Crystal	Symmetry	Case	Method	Remark	Result
monoclinic hafnium dioxide	-	Lu_Hf-Ti_Hf pair, charge -1, atom: Ti with 7 O at 1.83 to 2.41 Å, part of the defect	PBEsol ΔSCF on r2SCAN geometries	such values missed their lab check, which had only other elements	core-level Ti 2p binding-energy shift (relative to Ti on Hf's site at charge 0) -0.29 eV
ZrO2 (zirconium oxide)	No. 137	tetragonal structure, in tension along [100], other stresses relaxed	DFT-r2SCAN	-	stiffness of the softest long-wavelength acoustic wave (at 1% tensile strain) 16.4 GPa
interstitial hydrogen just below the silicon-terminated (110) surface of Mo3Si	-	the most weakly bound atom of an adsorbed layer of 10.3 H atoms/nm² (7 per cell), with the others left on the surface, most stable site 2.15 to 4.3 Å deep	rev-vdW-DF2	-	largest displacement of a host atom (in the cell, from all its H atoms together) 0.22 Å; strain energy of the host lattice (in the cell, from all its H atoms together) 0.82 eV
wurtzite GaN doped with 16.7% In on the cation sites	-	(0001) film at -3% biaxial strain, one quasi-random Ga40In8N48 cell, uniform polarization reversal through the layered hexagonal structure	DFT-PBEsol	not checked against measurements	switching barrier 627.8 meV per formula unit; energy of the reversed state relative to the start, with the dopants left in place 0.2 meV per formula unit; spontaneous polarization (half the charge switched along c) 141.6 μC/cm²
NbC (niobium(IV) carbide)	No. 225	In_C, rich limits set by the pure elements or spontaneous vacancies, ignoring other compounds	DFT-r2SCAN	not checked against measurements	solution energy (Nb-rich, In from bulk In) 6.99 eV; solution energy (C-rich, In from bulk In) 7.06 eV
(0001)-oriented α-Al2O3 with its surface hydroxylated to 15.3 bridging OH per nm²	-	C atom (in a molecule with no bond to the surface; bonded to 3 H and C; one of 2 alike) of intact adsorbed tricarbonyl(2,3-dimethylbutadiene)ruthenium, coverage 0.73 per nm²	HSE06 ΔSCF on r2SCAN+rVV10 geometries	its lab check passed, but had no case like this	core-level C 1s binding energy (from the vacuum level of the adsorbate-free surface, calibrated to one measured line) 289.26 eV
the reaction CH3CH(CH3)OH* → CH3C(CH3)OH* + H* on Mo(110) precovered with 10.7 F per nm²	-	1.12 nm² cell	harmonic transition-state theory on r2SCAN+rVV10//rev-vdW-DF2	the same calculation in rev-vdW-DF2 missed its lab check on clean surfaces' barriers; the layer has a lower arrangement that the search missed; the barrier may be too high, as the path starts above the reactants' lowest state; the barrier may be too low, as DFT didn't follow the whole path; may be too fast, as any rise to the separated fragments isn't counted	log10 of the forward rate constant in s⁻¹ (200 °C) -2.0; log10 of the forward rate constant in s⁻¹ (300 °C) 0.7; log10 of the forward rate constant in s⁻¹ (400 °C) 2.6
a single Sb adatom on Si(100)-(2×1), with one H on each dimer atom	-	unreacted with the surface	DFT-PBEsol	the same calculation in r2SCAN+rVV10 missed its lab check; rests on an intact structure that is metastable against reacting with the surface	binding energy against the free atom (positive if bound) 0.86 eV
MgZnO2 (Pmc21) with Al on 12.5% of the Mg sites (2.6×10²¹ cm⁻³)	-	ordered alloy, periodic array of neutral dopants, at the undoped r2SCAN lattice, no spin-orbit coupling	LAK on r2SCAN geometries	not checked against measurements	Fermi level above the conduction band edge (undoped host with as many electrons in rigid bands) 1.553 eV; density of states at the Fermi level (undoped host with as many electrons in rigid bands) 3.4e+21 per eV per cm³
CH3CH(CH3)OH(ads) on Rh(111) at a preadsorbed hfac coverage of 1.3 nm⁻²	-	1.57 nm² cell, hfac: hexafluoroacetylacetonate	rev-vdW-DF2	this method missed its lab check on clean surfaces	adsorption energy (negative if bound) -1.34 eV
amorphous InGaZnO_x (In/Ga/Zn molar ratio 1/4/1)	-	Ga atom (neighbours O at 1.83, 1.88 and 1.96 Å; H at 1.54 Å; nearest metal Ga at 2.81 Å; 1.54 Å from the defect) at interstitial H (charge -1; as H on metal; nearest metals Ga at 1.5 Å, Ga at 2.6 Å, Ga at 2.6 Å, In at 2.9 Å and Zn at 3.2 Å)	r2SCAN ΔSCF	not checked against measurements; a learned potential made the glass; usually not the lowest form at this charge; includes a lasting rearrangement of the glass; without the cell's charged background, about 0.2 eV higher per unit of positive charge	core-level Ga 2p binding-energy shift (relative to its element's mean in the defect-free film) -0.07 eV
HfZrO4 (hafnium zirconate)	No. 7	Si_Hf-W_Hf pair, polar orthorhombic phase, Hf and Zr in alternate (001) planes, charge -1, spin 3/2, about C1 symmetry, nucleus: Zr with 7 O at 2.05 to 2.28 Å, 3.42 Å from the atom with the most spin	DD-PBE0 on HSE06 geometries	hardly checked against measurements for such a metal; the isotropic part is numerically unsure by about 3 MHz; the isotropic part lacks core polarization	isotropic ⁹¹Zr hyperfine coupling a -4.45 MHz